Simulation summary

GFN1-xTB (tight binding) gives InAl2P3 in I-4m2 (+1% uniaxial strain along [001]) an energy relative to the unstrained cell of 0.385 meV/atom and a uniaxial stress, positive in tension of 0.540 GPa.

PET-OMat-S (machine-learned potential) gives LiAgGa2Te4 in I-4 (+2.4% uniaxial strain along [110]) an energy relative to the unstrained cell of 2.058 meV/atom and a uniaxial stress, positive in tension of 0.840 GPa.

DFT-r2SCAN gives half-Heusler ZrPtSn (-1.5% uniaxial strain along [001]) an energy relative to the unstrained cell of 2.521 meV/atom and a uniaxial stress, positive in tension of -2.504 GPa.

MACE-MPA-0 (machine-learned potential) predicts that ZrRh2Li in P4/mmm (+1.2% shear strain between [110] and [001]) has an energy relative to the unstrained cell of 0.485 meV/atom and a shear stress of 0.839 GPa.

PET-OMAD-S (machine-learned potential) predicts that GaAl2As2Sb in Imm2 (+2.4% biaxial strain in the (010) plane) has an energy relative to the unstrained cell of 10.92 meV/atom and a mean in-plane stress, positive in tension of 2.855 GPa.

SevenNet-0 (machine-learned potential) predicts that GaAl5SbAs5 in P3m1 (-4.5% biaxial strain in the (0001) plane, other dimensions held) has an energy relative to the unstrained cell of 49.39 meV/atom and a mean in-plane stress, positive in tension of -7.773 GPa.

DFT-PBEsol gives Ag2O3 (silver sesquioxide) in Fdd2 (-3% biaxial strain in the (100) plane) an energy relative to the unstrained cell of 11.98 meV/atom and a mean in-plane stress, positive in tension of -5.329 GPa.

DFT-PBEsol predicts that PbO2 (plumbic oxide) in I4/m (-4.5% uniaxial strain along [110]) has an energy relative to the unstrained cell of 3.415 meV/atom and a uniaxial stress, positive in tension of -1.377 GPa.

r2SCAN+SOC gives BAl4As4Sb in I-4m2 (+1.5% shear strain between [100] and [001]) an energy relative to the unstrained cell of 0.852 meV/atom and a shear stress of 0.820 GPa.

DFT-r2SCAN gives Rb4ClBr3 in Pm-3m (-1.2% uniaxial strain along [110]) an energy relative to the unstrained cell of 0.245 meV/atom and a uniaxial stress, positive in tension of -0.163 GPa.

PET-OMat-S (machine-learned potential) predicts that RbK3Na2As2 in P3m1 (-3% uniaxial strain along [11-20]) has an energy relative to the unstrained cell of 2.515 meV/atom and a uniaxial stress, positive in tension of -0.788 GPa.

DFT-PBEsol predicts that Sr6Ca2N4Se in R3m (+1.6% biaxial strain in the (0001) plane, other dimensions held) has an energy relative to the unstrained cell of 3.828 meV/atom and a mean in-plane stress, positive in tension of 1.431 GPa.

DFT (LDA) gives PtS (platinous sulfide) in P42/m (+1.5% biaxial strain in the (001) plane, other dimensions held) an energy relative to the unstrained cell of 8.631 meV/atom and a mean in-plane stress, positive in tension of 5.361 GPa.

r2SCAN-L predicts that chalcopyrite CuBS2 (+2.25% biaxial strain in the (100) plane) has an energy relative to the unstrained cell of 7.297 meV/atom and a mean in-plane stress, positive in tension of 3.828 GPa.

PET-MAD-S 1.6 (machine-learned potential) gives Ti (titanium) in P6/mmm (+0.75% uniaxial strain along [0001]) an energy relative to the unstrained cell of 0.700 meV/atom and a uniaxial stress, positive in tension of 1.661 GPa.

rev-vdW-DF2 predicts that SiGe3 in R3m (-3% biaxial strain in the (0001) plane) has an energy relative to the unstrained cell of 22.92 meV/atom and a mean in-plane stress, positive in tension of -5.620 GPa.

DFT-PBEsol predicts that CsRbLi2Zn2O4 in C222 (+2% uniaxial strain along [001]) has an energy relative to the unstrained cell of 1.974 meV/atom and a uniaxial stress, positive in tension of 2.195 GPa.

DFT-PBEsol predicts that 4H-carborundum (+1.5% shear strain between [0001] and [1-100]) has an energy relative to the unstrained cell of 1.147 meV/atom and a shear stress of 2.333 GPa.

DFT-PBEsol gives RuIn3 in P42/mnm (+0.8% uniaxial strain along [110]) an energy relative to the unstrained cell of 0.586 meV/atom and a uniaxial stress, positive in tension of 1.059 GPa.

DFT-r2SCAN predicts that Sr2Li2HfSe5 in C2/m (-1% biaxial strain in the (001) plane) has an energy relative to the unstrained cell of 1.534 meV/atom and a mean in-plane stress, positive in tension of -1.013 GPa.

DFT-r2SCAN gives SrAsH in P21/m (+1.6% biaxial strain in the (010) plane) an energy relative to the unstrained cell of 2.385 meV/atom and a mean in-plane stress, positive in tension of 1.043 GPa.

r2SCAN+D3(BJ) predicts that chalcopyrite LiInTe2 in I-42d (+1.6% biaxial strain in the (110) plane) has an energy relative to the unstrained cell of 2.585 meV/atom and a mean in-plane stress, positive in tension of 0.794 GPa.

PET-MAD-S 1.6 (machine-learned potential) predicts that CaPtN in P42/mmc (+4.5% biaxial strain in the (110) plane) has an energy relative to the unstrained cell of 18.36 meV/atom and a mean in-plane stress, positive in tension of 3.575 GPa.

r2SCAN+D4 predicts that InGa3N4 in R3m (+2.25% shear strain between [1-100] and [11-20]) has an energy relative to the unstrained cell of 2.029 meV/atom and a shear stress of 2.356 GPa.